Relaxed structures from a DFT study of these cases:
- C on O's site with added H near the interface of amorphous HfO2 on amorphous In3GaZn2O8
- C on O's site near the interface of amorphous HfO2 on amorphous In3GaZn2O8

They can include metastable forms and reference structures, such as a clean host or a free molecule. Learned potentials proposed many of the starting structures, and made any amorphous part.

A periodic cell (CGa10HHf40In30O159Zn20, charge +7), relaxed in HSE06:
261
Lattice="11 0 0 0 11 0 0 0 26.6804" pbc="T T T"
O 5.287 3.382 -0.001
O 4.377 5.856 0.345
In 1.735 9.274 0.253
O 5.082 10.985 0.503
Ga 0.862 4.081 0.754
O 3.482 8.326 0.758
In 9.67 1.827 0.915
O 10.561 5.41 0.919
Zn 5.03 1.806 1.027
O 0.462 7.8 1.149
O 7.035 5.385 1.41
Zn 6.96 7.47 1.39
O 7.526 9.655 1.439
O 8.919 7.364 1.612
In 9.662 9.421 1.792
In 1.937 0.963 1.924
O 0.618 2.617 1.947
O 0.743 10.236 1.922
Zn 5.759 4.09 2.026
O 1.959 5.055 2.025
In 4.794 9.544 1.976
In 3.657 6.569 2.104
Zn 7.251 0.417 2.184
In 8.896 5.275 2.282
O 3.545 2.207 2.394
Ga 0.757 6.466 2.416
O 9.3 0.445 2.466
O 6.334 2.227 2.487
O 9.142 3.222 2.686
O 5.407 7.659 2.746
O 3.14 10.511 3.039
Zn 3.027 3.851 3.263
O 4.627 5.029 3.371
O 2.147 7.329 3.377
O 5.815 10.668 3.462
Zn 4.442 1.017 3.719
O 10.553 5.864 3.666
In 1.555 9.269 3.671
Zn 7.72 2.433 3.806
In 10.954 3.46 3.891
O 10.276 9.123 3.913
O 7.964 5.65 4.215
O 0.693 1.433 4.443
In 5.935 6.462 4.401
In 9.986 0.205 4.486
In 9.279 7.387 4.621
O 7.967 0.627 4.813
O 1.905 3.895 4.936
O 7.279 8.011 5.034
In 6.627 9.893 5.2
O 4.016 1.83 5.436
O 7.045 3.039 5.538
O 9.737 3.695 5.549
O 1.724 9.239 5.74
Ga 8.006 4.615 5.786
In 1.931 1.941 6.023
O 4.001 7.008 6.037
In 2.618 5.413 6.215
O 6.197 5.355 6.186
O 4.665 9.922 6.219
Zn 5.247 3.426 6.297
Ga 3.305 8.677 6.448
O 10.179 0.015 6.557
O 9.869 7.796 6.575
In 7.695 1.382 6.743
Ga 4.486 0.651 6.842
Zn 0.088 9.297 6.804
O 7.189 10.422 7.177
O 3.829 4.209 7.38
O 0.923 5.543 7.386
Zn 5.597 6.645 7.42
In 10.461 4.027 7.466
O 8.67 5.205 7.485
O 2.812 0.743 7.604
O 5.735 1.78 7.601
O 0.81 2.435 7.839
Ga 8.865 7.009 7.84
O 8.97 2.392 7.994
O 2.847 8.437 8.258
In 10.415 0.82 8.418
O 7.197 7.525 8.432
O 0.488 9.958 8.753
Zn 1.041 6.488 8.973
In 6.848 9.561 8.963
In 2.653 10.304 9.106
O 4.876 6.63 9.233
Zn 2.097 2.259 9.31
In 4.378 4.502 9.384
O 10.03 7.126 9.354
In 7.895 3.411 9.463
O 4.846 10.464 9.546
Zn 5.429 1.355 9.583
O 8.876 9.8 9.726
O 3.955 2.556 9.902
O 9.756 4.273 9.927
O 6.439 4.699 9.966
O 2.587 5.541 10.036
Ga 10.584 8.926 10.005
In 3.298 7.542 10.12
O 7.241 1.58 10.153
O 10.159 1.262 10.451
In 6.565 6.803 10.477
O 1.137 7.726 10.54
O 2.186 0.563 10.606
Ga 9.809 5.912 10.782
O 6.37 8.875 10.944
In 8.443 0.281 11.14
O 1.444 2.956 11.077
Ga 4.968 9.989 11.539
In 10.446 3.043 11.614
O 8.417 6.778 11.583
O 3.342 8.991 11.564
Zn 0.639 0.355 11.704
O 10.766 9.531 11.829
In 3.441 1.879 11.918
In 1.967 4.756 11.868
O 5.21 0.766 12.138
O 10.892 5.248 12.125
O 3.885 3.954 12.263
O 8.443 3.803 12.377
O 5.613 6.509 12.533
In 1.48 8.286 12.62
In 9.106 8.575 12.943
O 10.696 1.461 13.014
O 8.128 10.434 12.959
C 7.573 3.261 13.142
Zn 7.495 5.829 13.077
Ga 4.341 5.388 13.219
O 7.516 2.017 13.287
O 2.579 6.378 13.257
O 2.384 0.872 13.473
O 10.765 7.48 13.636
O 5.156 9.801 13.581
O 6.786 4.078 13.768
O 1.146 3.85 13.872
Zn 5.835 8.035 13.892
O 7.711 7.525 14.075
Hf 6.268 0.44 14.204
Zn 9.363 0.905 14.264
Hf 0.191 5.612 14.29
Zn 3.328 10.334 14.297
O 2.24 8.693 14.581
Hf 1.091 1.99 14.656
O 4.317 5.292 15.036
O 5.114 1.935 15.056
O 9.464 5.245 15.156
O 7.989 0.304 15.378
O 10.25 2.363 15.425
Hf 3.125 7.061 15.436
O 4.914 7.965 15.631
O 0.32 10.895 15.552
Zn 8.164 6.638 15.714
Hf 5.684 3.878 15.832
O 1.342 6.061 15.886
O 5.751 10.751 16.133
H 10.566 0.063 16.154
O 2.349 2.335 16.173
O 3.036 10.694 16.228
O 7.407 2.767 16.345
O 6.77 5.435 16.441
Hf 9.217 3.676 16.555
Hf 1.432 9.66 16.84
Hf 4.297 1.15 16.865
O 7.68 7.926 17.047
Hf 5.822 8.936 17.198
Hf 7.758 0.878 17.294
O 4.554 3.37 17.334
O 2.55 7.869 17.28
O 10.793 8.178 17.38
O 0.169 4.162 17.502
O 9.516 10.724 17.656
Hf 2.039 3.294 17.89
Hf 0.876 6.489 17.921
O 9.237 2.164 18.149
O 8.769 4.872 18.08
O 5.933 1.263 18.288
Hf 7.072 6.034 18.412
O 5.36 7.4 18.446
Hf 9.059 8.807 18.37
O 4.521 9.898 18.494
O 7.24 10.034 18.453
O 1.3 10.649 18.51
O 3.336 1.817 18.655
O 2.271 5.135 18.755
O 0.87 2.158 19.069
Hf 10.486 0.596 19.279
O 6.017 4.737 19.295
Hf 10.132 3.74 19.447
Hf 5.233 2.958 19.503
O 10.763 5.869 19.543
O 8.38 7.221 19.515
Hf 3.747 8.154 19.52
O 1.592 7.653 19.68
O 10.075 9.494 19.972
Hf 5.931 10.729 20.037
Hf 2.521 0.684 20.162
O 6.84 2.391 20.495
O 8.7 4.532 20.629
O 4.532 1.04 20.726
O 9.84 1.991 20.663
O 3.682 6.551 20.735
Hf 1.613 5.737 20.756
O 2.725 9.71 20.753
O 5.096 9.052 20.907
O 0.637 0.204 21.013
O 0.516 3.988 21.04
O 4.334 3.693 21.192
Hf 9.342 6.345 21.176
Hf 0.729 9.073 21.226
O 7.399 10.616 21.315
O 2.313 1.939 21.748
O 0.187 6.978 21.862
Hf 7.545 3.47 21.968
Hf 0.307 2.136 22.132
O 8.096 7.613 22.1
Hf 4.47 5.489 22.328
O 6.48 5.202 22.381
O 2.309 5.604 22.616
Hf 3.924 9.143 22.646
Hf 4.19 2.162 22.701
Hf 8.257 9.529 22.655
O 1.994 8.556 22.826
O 10.278 9.399 22.779
O 8.927 5.353 23.039
O 4.237 0.042 23.12
O 6.259 2.358 23.23
O 8.987 2.611 23.224
O 4.845 7.394 23.285
O 0.638 0.688 23.724
O 4.122 4.035 23.705
O 0.493 3.263 23.824
Hf 7.322 6.595 23.798
Hf 1.404 6.875 23.881
O 8.672 10.909 24.229
O 7.332 8.65 24.25
Hf 9.781 4.216 24.541
Hf 7.604 1.689 24.638
O 3.278 1.831 24.601
Hf 10.561 10.248 24.694
O 3.745 9.197 24.845
O 6.178 0.219 24.93
O 10.973 5.919 24.916
O 5.794 5.829 24.987
O 2.861 6.304 25.084
O 0.639 8.502 25.25
Hf 4.169 0.103 25.26
Hf 1.228 1.908 25.269
O 8.073 3.505 25.43
O 8.468 6.239 25.48
Hf 4.548 7.422 25.603
Hf 3.874 4.397 25.661
Hf 7.353 9.9 26.053
O 10.905 0.565 26.194
O 10.64 3.127 26.203
O 9.356 9.146 26.2
O 2.204 3.524 26.304
Zn 6.91 4.794 26.253
Hf 10.084 7.126 26.372
O 2.427 0.31 26.521
O 6.08 8.343 26.538
O 7.985 0.97 26.613

A periodic cell (CGa10HHf40In30O159Zn20, charge +5), relaxed in HSE06:
261
Lattice="11 0 0 0 11 0 0 0 26.6804" pbc="T T T"
O 4.361 5.782 0.342
In 1.712 9.249 0.282
O 5.052 0.024 0.527
Ga 0.819 4.083 0.743
O 3.47 8.289 0.73
In 9.634 1.832 0.933
O 10.493 5.391 0.898
Zn 5.006 1.89 1.074
O 0.415 7.775 1.125
O 7.002 5.333 1.398
Zn 6.899 7.416 1.418
O 7.437 9.657 1.455
O 8.86 7.362 1.584
In 9.604 9.413 1.778
O 0.571 2.605 1.901
O 0.683 10.209 1.911
In 1.859 0.948 1.952
O 1.924 5.067 1.965
In 4.81 9.532 1.958
In 3.628 6.536 2.097
Zn 7.187 0.444 2.162
In 8.865 5.272 2.297
O 9.219 0.424 2.449
O 3.516 2.168 2.397
Zn 5.869 4.151 2.365
Ga 0.718 6.453 2.408
O 6.386 2.299 2.454
O 9.135 3.221 2.716
O 5.358 7.646 2.75
O 3.088 10.422 2.954
Zn 2.981 3.818 3.253
O 2.097 7.335 3.314
O 4.561 5.046 3.433
O 5.755 10.737 3.493
O 10.482 5.912 3.649
In 1.516 9.241 3.697
Zn 4.221 0.9 3.782
Zn 7.724 2.433 3.854
In 10.941 3.413 3.929
O 10.246 9.108 3.89
O 7.878 5.661 4.193
O 0.632 1.324 4.264
In 9.93 0.146 4.463
In 5.736 6.596 4.581
In 9.201 7.394 4.592
O 1.794 3.932 4.766
O 7.988 0.687 4.859
O 7.245 8.089 4.923
In 6.606 9.954 5.219
O 3.497 1.44 5.444
O 6.958 3.104 5.555
O 9.69 3.619 5.584
O 3.82 6.925 5.736
Ga 8.008 4.649 5.763
O 1.813 9.281 5.776
In 2.544 5.287 6.12
In 1.507 1.276 6.159
O 6.245 5.488 6.243
O 4.727 9.783 6.334
O 10.627 0.077 6.505
O 9.846 7.892 6.511
Ga 3.357 8.523 6.47
Zn 5.393 3.598 6.712
Ga 4.27 0.518 6.825
In 7.59 1.483 6.766
Zn 0.204 9.207 6.891
O 7.384 10.435 7.125
O 0.891 5.47 7.343
O 3.728 4.218 7.402
O 8.707 5.241 7.441
O 5.584 1.616 7.459
In 10.465 3.922 7.539
O 2.712 0.491 7.798
Ga 9.028 7.007 7.833
O 0.728 2.261 7.911
Zn 6.21 6.091 8.004
O 8.933 2.292 8.058
O 2.936 8.243 8.306
In 10.225 0.609 8.522
O 7.407 7.561 8.614
O 6.225 4.165 8.678
Zn 1.141 6.456 8.927
In 6.857 9.611 8.877
O 0.436 9.768 8.863
O 10.238 6.989 9.236
Zn 2.081 2.075 9.293
In 2.576 10.067 9.287
Zn 5.452 1.38 9.445
In 4.275 4.41 9.426
In 7.934 3.536 9.557
O 8.913 10.016 9.559
O 4.936 10.445 9.567
O 5.177 6.463 9.708
O 9.934 4.206 9.836
O 3.93 2.449 9.896
O 2.577 5.518 10.021
O 7.173 1.716 10.228
In 3.449 7.424 10.207
Ga 10.462 8.755 10.184
O 10.132 1.227 10.541
O 1.258 7.711 10.63
O 2.233 0.486 10.687
Ga 9.7 5.921 10.778
In 6.891 7.161 10.774
O 7.896 5.354 11.01
In 8.321 0.299 11.117
O 1.516 2.941 11.098
O 6.611 9.18 11.061
O 9.1 7.694 11.29
O 3.494 9.004 11.537
In 10.486 3.029 11.571
Ga 5.046 10.091 11.556
Zn 0.635 0.359 11.698
In 3.459 1.907 11.914
In 1.932 4.776 11.879
O 10.908 9.585 11.931
O 3.954 4.038 12.124
O 5.272 0.838 12.247
O 10.777 5.2 12.184
In 1.549 8.304 12.631
O 8.523 2.848 12.735
O 5.711 6.53 12.65
Zn 7.506 5.549 13.024
O 8.241 10.626 13.034
O 10.888 1.516 13.051
In 9.278 8.723 13.094
Ga 4.36 5.42 13.187
O 2.648 6.39 13.234
C 7.616 3.565 13.274
O 2.548 0.941 13.566
O 5.263 9.84 13.655
O 10.888 7.507 13.78
O 6.681 2.956 13.881
O 1.284 3.908 13.904
O 7.832 7.396 13.887
Zn 5.958 8.057 13.937
Zn 9.342 1.151 14.114
Hf 6.239 0.574 14.245
Hf 0.193 5.612 14.321
Zn 3.4 10.345 14.318
O 2.341 8.685 14.577
Hf 1.168 2.028 14.652
O 4.338 5.24 15.008
O 4.969 1.863 15.225
O 7.991 0.59 15.317
O 9.51 5.259 15.255
O 10.314 2.424 15.433
Hf 3.167 7.047 15.44
O 0.396 10.895 15.548
Zn 8.117 6.619 15.625
O 4.97 7.938 15.644
Hf 5.642 3.814 15.87
O 1.397 6.035 15.909
H 10.592 0.092 16.062
O 5.878 10.767 16.205
O 2.348 2.271 16.271
O 3.092 10.606 16.268
O 6.751 5.418 16.398
O 7.366 2.811 16.517
Hf 9.228 3.661 16.584
Hf 1.431 9.647 16.85
Hf 4.267 1.067 16.984
O 7.689 7.931 16.984
Hf 5.832 8.934 17.214
Hf 7.728 0.871 17.294
O 2.574 7.854 17.295
O 4.526 3.392 17.401
O 10.809 8.175 17.378
O 0.175 4.161 17.547
O 9.484 10.713 17.633
Hf 2.047 3.287 17.934
Hf 0.885 6.476 17.919
O 8.765 4.864 18.101
O 9.266 2.142 18.166
O 5.932 1.25 18.359
Hf 7.072 6.018 18.373
Hf 9.055 8.796 18.355
O 5.365 7.414 18.467
O 4.512 9.931 18.497
O 7.237 9.999 18.494
O 1.292 10.649 18.512
O 3.339 1.828 18.73
O 2.268 5.147 18.784
O 0.874 2.144 19.106
Hf 10.472 0.594 19.267
O 6.021 4.756 19.302
Hf 5.234 2.977 19.53
Hf 10.124 3.736 19.469
O 10.749 5.877 19.549
O 8.359 7.217 19.493
Hf 3.732 8.161 19.527
O 1.576 7.663 19.688
O 10.064 9.49 19.954
Hf 5.923 10.736 20.063
Hf 2.499 0.685 20.201
O 6.835 2.415 20.526
O 8.688 4.527 20.638
O 9.826 1.983 20.673
O 3.664 6.563 20.738
O 4.521 1.036 20.768
Hf 1.587 5.748 20.764
O 2.707 9.707 20.764
O 5.076 9.059 20.92
O 0.611 0.194 21.022
O 0.501 3.992 21.052
O 4.3 3.701 21.188
Hf 9.311 6.347 21.171
Hf 0.704 9.073 21.234
O 7.387 10.631 21.341
O 2.282 1.937 21.771
O 0.151 6.988 21.865
Hf 7.535 3.486 22.003
O 8.069 7.609 22.102
Hf 0.275 2.131 22.15
Hf 4.441 5.497 22.332
O 6.447 5.203 22.387
O 2.281 5.629 22.619
Hf 4.165 2.16 22.713
Hf 3.901 9.148 22.668
Hf 8.226 9.524 22.675
O 1.967 8.569 22.837
O 10.244 9.399 22.782
O 8.891 5.334 23.028
O 4.204 0.045 23.138
O 6.226 2.364 23.238
O 8.957 2.6 23.248
O 4.814 7.391 23.29
O 0.592 0.685 23.727
O 4.063 4.039 23.681
O 0.46 3.264 23.828
Hf 7.292 6.583 23.815
Hf 1.37 6.888 23.897
O 8.633 10.908 24.239
O 7.298 8.637 24.26
O 3.221 1.826 24.59
Hf 9.74 4.22 24.56
Hf 7.55 1.688 24.666
Hf 10.521 10.248 24.71
O 6.144 0.195 24.931
O 10.946 5.916 24.915
O 3.748 9.201 24.855
O 5.765 5.813 24.984
O 2.821 6.316 25.089
Hf 4.133 0.118 25.291
Hf 1.185 1.899 25.279
O 0.602 8.509 25.25
O 8.036 3.508 25.435
O 8.448 6.222 25.458
Hf 3.839 4.346 25.645
Hf 4.513 7.397 25.613
Hf 7.304 9.888 26.066
O 10.854 0.564 26.198
O 10.592 3.119 26.191
O 9.307 9.146 26.206
O 2.158 3.507 26.296
Zn 6.765 4.675 26.284
O 5.271 3.207 26.407
Hf 10.036 7.115 26.373
O 2.377 0.292 26.518
O 6.053 8.312 26.547
O 7.947 0.964 26.624

A periodic cell (CGa10HHf40In30O159Zn20, charge +5), relaxed in HSE06:
261
Lattice="11 0 0 0 11 0 0 0 26.6804" pbc="T T T"
In 1.726 9.231 0.295
O 4.369 5.754 0.366
O 5.066 0.005 0.545
Ga 0.83 4.068 0.761
O 3.478 8.264 0.755
In 9.646 1.817 0.947
O 10.512 5.385 0.932
Zn 5.017 1.878 1.068
O 0.43 7.764 1.151
O 7.002 5.314 1.435
Zn 6.911 7.399 1.435
O 7.443 9.634 1.478
O 8.872 7.351 1.609
In 9.609 9.409 1.796
In 1.866 0.932 1.949
O 0.576 2.591 1.919
O 0.688 10.197 1.926
O 1.934 5.045 1.998
In 4.83 9.506 1.97
In 3.639 6.512 2.118
Zn 7.186 0.425 2.158
In 8.875 5.271 2.315
O 3.524 2.149 2.39
Zn 5.872 4.135 2.407
Ga 0.725 6.436 2.428
O 9.218 0.423 2.479
O 6.37 2.274 2.484
O 9.137 3.218 2.739
O 5.369 7.622 2.781
O 3.101 10.401 2.951
Zn 2.976 3.785 3.256
O 2.109 7.31 3.347
O 4.557 5.021 3.482
O 5.773 10.702 3.529
O 10.501 5.891 3.684
In 1.532 9.226 3.701
Zn 4.245 0.88 3.759
Zn 7.743 2.38 3.847
In 10.922 3.406 3.95
O 10.257 9.102 3.905
O 7.902 5.678 4.208
O 0.625 1.317 4.276
In 9.948 0.129 4.495
In 5.747 6.598 4.614
In 9.227 7.395 4.631
O 1.794 3.831 4.792
O 8.007 0.66 4.902
O 7.261 8.077 4.996
In 6.615 9.943 5.272
O 3.509 1.409 5.42
O 7.005 3.09 5.531
O 9.697 3.606 5.646
Ga 8.041 4.649 5.759
O 3.823 6.903 5.794
O 1.818 9.272 5.781
In 1.528 1.406 6.148
In 2.539 5.257 6.082
O 6.258 5.451 6.245
O 4.721 9.739 6.402
Zn 5.391 3.567 6.534
O 9.894 7.981 6.528
Ga 3.33 8.501 6.5
O 10.646 0.148 6.559
Ga 4.246 0.486 6.809
In 7.63 1.492 6.788
Zn 0.246 9.299 6.929
O 0.839 5.538 7.216
O 7.381 10.445 7.182
O 3.728 4.064 7.252
O 5.587 1.6 7.388
O 8.725 5.345 7.421
In 10.446 3.995 7.61
O 2.701 0.511 7.807
O 0.735 2.34 7.915
Ga 9.125 7.079 7.858
Zn 6.434 6.042 8.009
O 8.89 2.3 8.161
O 2.778 8.242 8.346
In 10.285 0.71 8.569
O 6.323 4.122 8.674
Zn 1.243 6.633 8.706
O 7.505 7.596 8.66
In 6.869 9.634 8.943
O 0.426 9.797 8.946
In 4.345 4.4 9.237
Zn 5.426 1.419 9.313
Zn 2.077 2.174 9.293
O 10.373 7.111 9.275
In 2.598 10.138 9.359
O 2.654 5.491 9.602
O 5.241 6.47 9.636
O 4.929 10.511 9.586
In 7.957 3.51 9.722
O 8.869 10.152 9.659
O 9.949 4.266 9.84
O 3.953 2.492 9.906
In 3.517 7.388 10.169
Ga 10.238 8.885 10.154
O 7.043 1.716 10.415
O 10.174 1.35 10.582
O 2.169 0.623 10.687
Ga 9.717 5.944 10.779
In 6.865 7.134 10.806
O 1.53 7.184 10.995
O 1.508 3.133 11.06
O 7.901 5.361 11.051
O 6.537 9.139 11.053
In 8.442 0.46 11.289
O 9.046 7.712 11.259
O 3.411 9.105 11.384
In 1.874 5.104 11.545
Ga 5.019 10.095 11.543
H 5.947 1.451 11.584
Zn 0.621 0.338 11.744
In 10.576 3.08 11.808
O 10.952 9.506 11.842
In 3.299 2.114 11.912
O 3.823 4.202 12.045
O 5.316 0.969 12.192
O 10.748 5.24 12.209
O 8.471 2.885 12.506
O 5.611 6.54 12.653
In 1.543 8.291 12.728
O 10.828 1.408 13.126
Zn 7.452 5.524 13.063
In 9.271 8.658 13.107
O 8.239 10.545 13.094
C 7.636 3.523 13.222
Ga 4.247 5.436 13.258
O 2.62 1.013 13.536
O 2.543 6.343 13.46
O 5.238 9.921 13.553
O 10.867 7.529 13.845
O 6.782 2.849 13.879
O 1.136 3.8 13.893
O 7.785 7.359 13.879
Zn 5.92 8.082 13.906
Hf 0.308 5.586 14.337
Hf 6.348 0.54 14.359
Zn 3.396 10.412 14.364
Zn 9.735 0.622 14.637
O 2.388 8.718 14.601
Hf 1.169 1.945 14.726
O 4.374 5.226 15.063
O 5.017 1.855 15.221
O 9.581 5.252 15.256
O 8.04 0.419 15.445
O 0.461 10.894 15.372
O 10.335 2.368 15.542
Hf 3.176 7.068 15.515
Zn 8.18 6.613 15.625
O 4.991 7.967 15.62
Hf 5.694 3.79 15.868
O 1.429 6.005 15.986
O 5.818 10.731 16.181
O 2.394 2.324 16.285
O 3.061 10.66 16.295
O 6.834 5.373 16.387
O 7.411 2.75 16.497
Hf 9.252 3.67 16.575
Hf 1.302 9.762 16.751
Hf 4.273 1.089 16.991
O 7.701 7.902 16.999
Hf 5.845 8.916 17.233
O 2.556 7.892 17.325
Hf 7.78 0.882 17.398
O 4.626 3.366 17.413
O 10.785 8.184 17.373
O 0.155 4.139 17.579
O 9.484 10.69 17.731
Hf 0.894 6.533 17.95
Hf 2.014 3.304 17.96
O 8.756 4.82 18.141
O 9.261 2.132 18.228
O 5.943 1.225 18.379
Hf 7.085 5.996 18.376
O 5.338 7.384 18.439
Hf 9.052 8.782 18.39
O 4.522 9.916 18.512
O 7.228 9.973 18.509
O 1.264 10.7 18.49
O 3.344 1.852 18.738
O 2.262 5.147 18.809
O 0.877 2.16 19.156
Hf 10.487 0.582 19.297
O 6.026 4.76 19.333
Hf 5.248 2.97 19.539
Hf 10.115 3.727 19.493
O 8.339 7.195 19.517
Hf 3.707 8.161 19.508
O 10.746 5.885 19.57
O 1.568 7.663 19.713
O 10.073 9.442 20.001
Hf 5.913 10.71 20.079
Hf 2.5 0.684 20.194
O 6.847 2.407 20.541
O 9.832 1.979 20.718
O 8.695 4.525 20.68
O 3.66 6.57 20.747
O 4.522 1.025 20.775
Hf 1.582 5.742 20.783
O 2.706 9.703 20.762
O 5.072 9.037 20.926
O 0.622 0.183 21.043
O 0.5 3.998 21.084
O 4.309 3.689 21.198
Hf 9.315 6.347 21.191
Hf 0.71 9.067 21.26
O 7.388 10.611 21.353
O 2.293 1.928 21.778
O 0.157 6.981 21.9
Hf 7.539 3.474 22.022
O 8.071 7.607 22.129
Hf 0.294 2.131 22.162
Hf 4.447 5.488 22.323
O 6.453 5.192 22.414
O 2.294 5.623 22.636
Hf 4.171 2.149 22.72
Hf 3.912 9.128 22.673
Hf 8.23 9.521 22.698
O 10.247 9.396 22.814
O 1.98 8.559 22.858
O 8.898 5.339 23.062
O 4.212 0.028 23.151
O 6.228 2.351 23.261
O 8.947 2.6 23.288
O 4.826 7.374 23.309
O 0.598 0.677 23.747
O 4.071 4.033 23.686
O 0.463 3.257 23.85
Hf 7.298 6.574 23.836
Hf 1.377 6.876 23.911
O 7.302 8.631 24.287
O 8.635 10.904 24.271
O 3.228 1.816 24.601
Hf 9.742 4.213 24.582
Hf 7.548 1.69 24.695
Hf 10.525 10.244 24.731
O 10.956 5.906 24.942
O 3.76 9.184 24.874
O 6.149 0.184 24.952
O 5.777 5.802 25.014
O 2.828 6.302 25.112
Hf 4.14 0.103 25.298
Hf 1.192 1.895 25.292
O 0.607 8.499 25.273
O 8.052 3.497 25.485
O 8.454 6.219 25.491
Hf 3.852 4.329 25.65
Hf 4.519 7.379 25.629
Hf 7.306 9.874 26.082
O 10.863 0.562 26.222
O 10.603 3.115 26.214
O 9.315 9.14 26.234
O 2.173 3.494 26.318
Zn 6.771 4.667 26.314
O 5.29 3.182 26.397
Hf 10.049 7.109 26.392
O 2.388 0.273 26.53
O 6.054 8.3 26.577
O 7.944 0.95 26.661
